DFT results

According to r2SCAN meta-GGA, GeCSi6 (Cm, monoclinic) has an average distance from Ge to its 4 nearest neighbors of 2.307 Å and an average distance from C to its 4 nearest neighbors of 2.046 Å.
According to DFT (PBE), HfGeSi4N8 (Pm, monoclinic) has an average distance from Ge to its 4 nearest neighbors of 1.861 Å and an average distance from Hf to its 4 nearest neighbors of 1.995 Å.